Calculated properties

crystal; space group; theory; remark; result; experimental value
CrAs; P63/mmc; r2SCAN+rVV10; -; "highest magnetic moment on any atom 2.79 Bohr magnetons; saturation magnetisation μ_0M_s 0.00 T; absolute DOS spin polarization at EF 0.00 %; magnetic energy difference ΔE = E_other − EFM (lowest-energy other order) -31.8 meV per magnetic atom"; "CrAs (MnP type, Pnma): ordered moment = 1.67 μB (for Cr, double-helix order); CrAs (zincblende, F-43m): saturation magnetisation = 0.704 T"
MnSrSi2; Cmcm; r²SCAN; -; "highest magnetic moment on any atom 3.71 Bohr magnetons; saturation magnetisation μ_0M_s 0.00 T; absolute DOS spin polarization at EF 0.00 %; magnetic energy difference ΔE = E_other − EFM (lowest-energy other order) -145 meV per magnetic atom"; -
CoNiCa2N2; P42/mnm; r²SCAN; -; "highest magnetic moment on any atom 1.20 Bohr magnetons; saturation magnetisation μ_0M_s 0.13 T; absolute DOS spin polarization at EF 99 %; magnetic energy difference ΔE = E_other − EFM (lowest-energy other order) 18 meV per magnetic atom"; -
Ir17La27Si; P1; r²SCAN; the magnetic order is undecided; "highest magnetic moment on any atom 0.02 Bohr magnetons; saturation magnetisation μ_0M_s 0.01 T; absolute DOS spin polarization at EF 7 %"; -
Ga4Ni12Gd6H; Im-3m; r²SCAN; -; "highest magnetic moment on any atom 7.02 Bohr magnetons; saturation magnetisation μ_0M_s 0.00 T; absolute DOS spin polarization at EF 0.00 %; magnetic energy difference ΔE = E_other − EFM (lowest-energy other order) -8.5 meV per magnetic atom"; -
Hg2Cu2SF6; Fd-3m; r²SCAN; the magnetic order is undecided; "highest magnetic moment on any atom 0.77 Bohr magnetons; saturation magnetisation μ_0M_s 0.15 T; absolute DOS spin polarization at EF 100 %; magnetic energy difference ΔE = E_other − EFM (lowest-energy other order) 6 meV per magnetic atom"; -
Ti5Pd; Cmmm; r²SCAN; -; "highest magnetic moment on any atom 0.61 Bohr magnetons; saturation magnetisation μ_0M_s 0.00 T; absolute DOS spin polarization at EF 0.00 %; magnetic energy difference ΔE = E_other − EFM (lowest-energy other order) -24 meV per magnetic atom"; -
IrNiSi; Pnma; r²SCAN; the magnetic order is undecided; "highest magnetic moment on any atom 0.07 Bohr magnetons; saturation magnetisation μ_0M_s 0.03 T; absolute DOS spin polarization at EF 9 %; magnetic energy difference ΔE = E_other − EFM (lowest-energy other order) 0.0 meV per magnetic atom"; -